single Mg atom on suspended single-layer 1H-MoTe2 with one V_Te in the top face, as-landed position, atom supplied from below by r²SCAN+rVV10 (remark: this method missed its lab check) -> height above the sheet's mid-plane -3.78 Å
single Ni atom on suspended single-layer 1H-NbS2 with one V_S in the top face, at its adsorption site for approach from above by rev-vdW-DF2 (remark: the same calculation in r2SCAN+rVV10 missed its lab check) -> height above the sheet's mid-plane 1.57 Å
one Fe atom on unsupported 1T-PtSe2 monolayer with one missing Pt atom, as-landed position, atom supplied from below by r²SCAN+rVV10 (remark: this method missed its lab check; the atom pulls one of the sheet's from its place) -> height above the sheet's mid-plane -1.21 Å
one Au atom on free-standing monolayer 1T-HfS2 with one S vacancy in the upper face, at the transition state for passing through by r²SCAN+rVV10 -> height above the sheet's mid-plane -2.44 Å, Bader charge of Au 0.09 e, shortest Au-S distance 2.30 Å, shortest Au-Hf distance 2.72 Å, deformation energy of the sheet 1.19 eV
single Br atom on free-standing single-layer 1H-WS2 with a monovacancy in the upper S plane, where it lands from below by r²SCAN+rVV10 -> height above the sheet's mid-plane -4.21 Å, Bader charge of Br -0.29 e, magnetic moment in the PAW sphere of Br 0.39 μB, shortest distance from the guest Br to the sheet's S 2.63 Å, largest displacement of an atom of the sheet 0.09 Å, net spin moment 1 μB
one Pd atom on a substrate-free 1T-ZrS2 single layer with an isolated S vacancy in the upper atomic plane of S, as-landed position, atom supplied from below by r²SCAN+rVV10 (remark: this method missed its lab check) -> height above the sheet's mid-plane -1.63 Å
one Rh atom on free-standing monolayer InSe with one Se vacancy in the upper face, at the transition state for passing through by r²SCAN+rVV10 -> height above the sheet's mid-plane -3.25 Å, Bader charge of Rh -0.01 e, Hirshfeld moment of Rh 0.85 μB, net spin moment 1 μB, shortest Rh-Se distance 2.40 Å, shortest Rh-In distance 2.47 Å
lone aluminum adatom on suspended monolayer 1H-WSe2 with one oxygen dopant replacing an Se atom of the upper face, at its adsorption site for approach from above by r²SCAN+rVV10 (remark: this method missed its lab check) -> height above the sheet's mid-plane 2.87 Å
one Cu atom on a substrate-free 1T-HfS2 single layer with an isolated S vacancy in the upper atomic plane of S, at the top of the penetration barrier by r²SCAN+rVV10 -> height above the sheet's mid-plane 0.11 Å, Bader charge of Cu -0.36 e, shortest Cu-Hf distance 2.46 Å, shortest Cu-S distance 2.53 Å, deformation energy of the sheet 0.26 eV
lone nickel adatom on suspended monolayer 1H-WSe2 with one oxygen dopant replacing an Se atom of the upper face, as-landed position, atom supplied from below by r²SCAN+rVV10 (remark: this method missed its lab check) -> height above the sheet's mid-plane -2.58 Å
single Ir atom on suspended single-layer 1H-NbS2 with one V_S in the top face, at its adsorption site for approach from above by rev-vdW-DF2 (remark: the same calculation in r2SCAN+rVV10 missed its lab check) -> height above the sheet's mid-plane 1.56 Å
one Pt atom on free-standing monolayer 1T-PtS2 with one S vacancy in the upper face, where it lands from above by r²SCAN+rVV10 (remark: this method missed its lab check) -> height above the sheet's mid-plane 1.47 Å
lone iron adatom on suspended monolayer 1H-MoTe2 with one oxygen dopant replacing an Te atom of the upper face, as-landed position, atom supplied from below by r²SCAN+rVV10 (remark: this method missed its lab check) -> height above the sheet's mid-plane -2.73 Å
one Ne atom on free-standing monolayer 1T-HfS2 with one S vacancy in the upper face, in its physisorption well on the way out below by r²SCAN+rVV10 -> height above the sheet's mid-plane -4.18 Å, lateral distance from the defect's centre 0.04 Å, Bader charge of Ne -0.01 e, shortest distance from the guest Ne to the sheet's S 3.50 Å, largest displacement of an atom of the sheet 0.01 Å, net spin moment 0.00 μB
one Zr atom on free-standing monolayer 1H-MoS2 with O in place of one S of the upper face, where it lands from below by r²SCAN+rVV10 (remark: this method missed its lab check) -> height above the sheet's mid-plane -3.11 Å
individual V atom on a free-standing 1H-WSe2 membrane with a single-atom W vacancy, as-landed position, atom supplied from below by r²SCAN+rVV10 (remark: this method missed its lab check) -> height above the sheet's mid-plane -2.41 Å
one W atom on suspended single-layer 1H-WSe2 with a pair of neighbouring V_Se in the upper face, at the top of the penetration barrier by r²SCAN+rVV10 -> height above the sheet's mid-plane 0.34 Å, Bader charge of W 0.52 e, Hirshfeld moment of W 0.41 μB, net spin moment 0 μB, shortest W-Se distance 2.50 Å, shortest W-W distance 2.51 Å
one Ga atom on a substrate-free 1T-PtSe2 single layer with an isolated Se vacancy in the upper atomic plane of Se, at the top of the penetration barrier by r²SCAN+rVV10 -> height above the sheet's mid-plane -1.99 Å, Bader charge of Ga 0.83 e, Hirshfeld moment of Ga 0.24 μB, net spin moment 1 μB, shortest Ga-Se distance 2.40 Å, shortest Ga-Pt distance 2.45 Å
one Ag atom on free-standing monolayer 1H-MoS2 with two neighbouring S vacancies in the upper face, where it lands from below by r²SCAN+rVV10 (remark: this method missed its lab check) -> height above the sheet's mid-plane -3.45 Å
one Hf atom on free-standing monolayer 1T-ZrS2 with one S vacancy in the upper face, at the transition state for passing through by r²SCAN+rVV10 -> height above the sheet's mid-plane 0.84 Å, Bader charge of Hf 1.68 e, shortest Hf-S distance 2.42 Å, shortest Hf-Zr distance 3.01 Å, deformation energy of the sheet 3.93 eV
one W atom on free-standing monolayer 1H-MoS2 with one S vacancy in the upper face, at 2% biaxial tension, at its deepest site by r²SCAN+rVV10 -> height above the sheet's mid-plane 1.07 Å, Bader charge of W 0.70 e, Hirshfeld moment of W 0.00 μB, net spin moment 0 μB, shortest W-Mo distance 2.42 Å, shortest W-S distance 2.45 Å
single Hf atom on suspended single-layer 1H-WSe2 with one V_Se in the top face, at the top of the penetration barrier by r²SCAN+rVV10 -> height above the sheet's mid-plane -3.09 Å, Bader charge of Hf 1.25 e, Hirshfeld moment of Hf 1.36 μB, net spin moment 2 μB, shortest Hf-Se distance 2.45 Å, shortest Hf-W distance 3.19 Å
single Ta atom on unsupported 1H-phase WSe2 monolayer with a W vacancy and three of the Se atoms bonded to it also missing, cut from the upper face, as-landed position, atom supplied from below by r²SCAN+rVV10 (remark: this method missed its lab check) -> height above the sheet's mid-plane -0.19 Å
lone tin adatom on suspended monolayer 1H-WS2 with one oxygen dopant replacing an S atom of the upper face, at its adsorption site for approach from above by r²SCAN+rVV10 (remark: this method missed its lab check) -> height above the sheet's mid-plane 3.40 Å
single Mg atom on suspended single-layer 1H-NbS2 with one V_S in the top face, as-landed position, atom supplied from below by rev-vdW-DF2 (remark: the same calculation in r2SCAN+rVV10 missed its lab check) -> height above the sheet's mid-plane -2.84 Å
one Mo atom on suspended single-layer 1H-WSe2 with a pair of neighbouring V_Se in the upper face, at the top of the penetration barrier by r²SCAN+rVV10 (remark: the top is a crossing of two electronic states) -> height above the sheet's mid-plane -2.62 Å, Bader charge of Mo 0.77 e, Hirshfeld moment of Mo 2.51 μB, net spin moment 2 μB, shortest Mo-Se distance 2.37 Å, shortest Mo-W distance 2.62 Å
one Sc atom on free-standing monolayer 1T-ZrS2 with one S vacancy in the upper face, at its deepest site by r²SCAN+rVV10 -> height above the sheet's mid-plane 2.58 Å, Bader charge of Sc 1.57 e, Hirshfeld moment of Sc 0.13 μB, net spin moment 1 μB, shortest Sc-S distance 2.39 Å, shortest Sc-Zr distance 3.15 Å
one Ca atom on free-standing monolayer 1H-MoS2 with two neighbouring S vacancies in the upper face, where it lands from above by r²SCAN+rVV10 (remark: this method missed its lab check) -> height above the sheet's mid-plane 2.56 Å
single Bi atom on suspended single-layer 1H-MoSe2 with one V_Se in the top face, as-landed position, atom supplied from below by r²SCAN+rVV10 (remark: this method missed its lab check) -> height above the sheet's mid-plane -4.70 Å
one rhodium atom on an unsupported GaS monolayer with one sulfur vacancy on the upper side, at the top of the penetration barrier by r²SCAN+rVV10 -> height above the sheet's mid-plane -1.58 Å, Bader charge of Rh -0.10 e, Hirshfeld moment of Rh 0.51 μB, net spin moment 1 μB, shortest Rh-Ga distance 2.27 Å, shortest Rh-S distance 2.29 Å
single Cd atom on suspended single-layer 1H-WSe2 with one V_Se in the top face, at the top of the penetration barrier by r²SCAN+rVV10 -> height above the sheet's mid-plane -2.00 Å, Bader charge of Cd 0.56 e, Hirshfeld moment of Cd 0.09 μB, net spin moment 2 μB, shortest Cd-Se distance 2.37 Å, shortest Cd-W distance 2.71 Å
lone yttrium adatom on suspended monolayer 1H-MoS2 with one oxygen dopant replacing an S atom of the upper face, at its adsorption site for approach from above by r²SCAN+rVV10 (remark: this method missed its lab check) -> height above the sheet's mid-plane 2.57 Å